Mg2Ag5 in C2/c, No. 15 by r2SCAN -> free-carrier plasma frequency 7.16 eV, root-mean-square Fermi velocity 11.4 ×10⁵ m/s, ρλ 11.5 ×10⁻¹⁶ Ω m², plasma frequency along the direction where it is lowest 6.13 eV, highest plasma frequency ω_p in any direction 7.79 eV, ρ_0λ along the best axis 9.88 ×10⁻¹⁶ Ω m²
Co5Si in C2/m by r2SCAN -> free-carrier plasma frequency 5.40 eV, root-mean-square Fermi velocity 4.34 ×10⁵ m/s, ρλ 9.61 ×10⁻¹⁶ Ω m², plasma frequency along the direction where it is lowest 4.78 eV, highest plasma frequency ω_p in any direction 5.92 eV, ρ_0λ along the best axis 6.74 ×10⁻¹⁶ Ω m²
TaSi in Immm by r2SCAN -> free-carrier plasma frequency 2.12 eV, root-mean-square Fermi velocity 4.62 ×10⁵ m/s, ρλ 53.4 ×10⁻¹⁶ Ω m², plasma frequency along the direction where it is lowest 2.02 eV, highest plasma frequency ω_p in any direction 2.20 eV, ρ_0λ along the best axis 49.9 ×10⁻¹⁶ Ω m²
V4MnRu5 in P4/mmm by r2SCAN -> free-carrier plasma frequency 3.86 eV, root-mean-square Fermi velocity 3.21 ×10⁵ m/s, ρλ 11.9 ×10⁻¹⁶ Ω m², plasma frequency along the direction where it is lowest 2.59 eV, highest plasma frequency ω_p in any direction 4.36 eV, ρ_0λ along the best axis 9.11 ×10⁻¹⁶ Ω m²
TbPdGe in Imm2, No. 44 by r2SCAN -> free-carrier plasma frequency 2.91 eV, root-mean-square Fermi velocity 4.03 ×10⁵ m/s, ρλ 28.4 ×10⁻¹⁶ Ω m², plasma frequency along the direction where it is lowest 1.98 eV, highest plasma frequency ω_p in any direction 3.80 eV, ρ_0λ along the best axis 15.5 ×10⁻¹⁶ Ω m²
LaSc4In5 in P4/mmm, No. 123 by r2SCAN -> free-carrier plasma frequency 2.83 eV, root-mean-square Fermi velocity 3.67 ×10⁵ m/s, ρλ 26.9 ×10⁻¹⁶ Ω m², plasma frequency along the direction where it is lowest 1.83 eV, highest plasma frequency ω_p in any direction 3.22 eV, ρ_0λ along the best axis 20.4 ×10⁻¹⁶ Ω m²
PdAuGa4 in I4_1/amd, No. 141 by r2SCAN -> free-carrier plasma frequency 7.52 eV, root-mean-square Fermi velocity 10.8 ×10⁵ m/s, ρλ 9.85 ×10⁻¹⁶ Ω m², plasma frequency along the direction where it is lowest 7.31 eV, highest plasma frequency ω_p in any direction 7.63 eV, ρ_0λ along the best axis 9.55 ×10⁻¹⁶ Ω m²
FeCu2 in I4/mmm, No. 139 by r2SCAN -> free-carrier plasma frequency 7.26 eV, root-mean-square Fermi velocity 7.04 ×10⁵ m/s, ρλ 7.50 ×10⁻¹⁶ Ω m², plasma frequency along the direction where it is lowest 7.24 eV, highest plasma frequency ω_p in any direction 7.28 eV, ρ_0λ along the best axis 7.24 ×10⁻¹⁶ Ω m²
Pt8GaAl2 in Immm, No. 71 by r2SCAN -> free-carrier plasma frequency 4.36 eV, root-mean-square Fermi velocity 5.25 ×10⁵ m/s, ρλ 14.7 ×10⁻¹⁶ Ω m², plasma frequency along the direction where it is lowest 3.97 eV, highest plasma frequency ω_p in any direction 5.01 eV, ρ_0λ along the best axis 11.9 ×10⁻¹⁶ Ω m²
Sc12MgIn3 in P4/mmm by r2SCAN -> free-carrier plasma frequency 2.48 eV, root-mean-square Fermi velocity 2.76 ×10⁵ m/s, ρλ 24.2 ×10⁻¹⁶ Ω m², plasma frequency along the direction where it is lowest 2.14 eV, highest plasma frequency ω_p in any direction 2.63 eV, ρ_0λ along the best axis 21.5 ×10⁻¹⁶ Ω m²
Y3NiB7 in Cmcm by r2SCAN -> free-carrier plasma frequency 2.58 eV, root-mean-square Fermi velocity 2.97 ×10⁵ m/s, ρλ 23.3 ×10⁻¹⁶ Ω m², plasma frequency along the direction where it is lowest 1.81 eV, highest plasma frequency ω_p in any direction 3.49 eV, ρ_0λ along the best axis 13.6 ×10⁻¹⁶ Ω m²
LaMn2Si2B in P4/mmm, No. 123 by r2SCAN -> free-carrier plasma frequency 3.69 eV, root-mean-square Fermi velocity 5.27 ×10⁵ m/s, ρλ 19.8 ×10⁻¹⁶ Ω m², plasma frequency along the direction where it is lowest 3.52 eV, highest plasma frequency ω_p in any direction 4.00 eV, ρ_0λ along the best axis 15.2 ×10⁻¹⁶ Ω m²
Nb2V3Ni in P6_3/mmc, No. 194 by r2SCAN -> free-carrier plasma frequency 3.26 eV, root-mean-square Fermi velocity 2.24 ×10⁵ m/s, ρλ 11.5 ×10⁻¹⁶ Ω m², plasma frequency along the direction where it is lowest 3.06 eV, highest plasma frequency ω_p in any direction 3.64 eV, ρ_0λ along the best axis 9.64 ×10⁻¹⁶ Ω m²
Mn3VSe8 in R-3m by r²SCAN+rVV10 -> free-carrier plasma frequency 1.48 eV, root-mean-square Fermi velocity 2.51 ×10⁵ m/s, ρλ 64.7 ×10⁻¹⁶ Ω m², plasma frequency along the direction where it is lowest 1.21 eV, highest plasma frequency ω_p in any direction 1.59 eV, ρ_0λ along the best axis 54.3 ×10⁻¹⁶ Ω m²
Sc2Ru5SnB2 in P4/mbm by r2SCAN -> free-carrier plasma frequency 3.58 eV, root-mean-square Fermi velocity 2.85 ×10⁵ m/s, ρλ 13.2 ×10⁻¹⁶ Ω m², plasma frequency along the direction where it is lowest 2.34 eV, highest plasma frequency ω_p in any direction 5.24 eV, ρ_0λ along the best axis 7.05 ×10⁻¹⁶ Ω m²
Ca8Au2N3 in C2/m, No. 12 by r2SCAN -> free-carrier plasma frequency 2.18 eV, root-mean-square Fermi velocity 3.88 ×10⁵ m/s, ρλ 43.0 ×10⁻¹⁶ Ω m², plasma frequency along the direction where it is lowest 0.93 eV, highest plasma frequency ω_p in any direction 2.64 eV, ρ_0λ along the best axis 29.3 ×10⁻¹⁶ Ω m²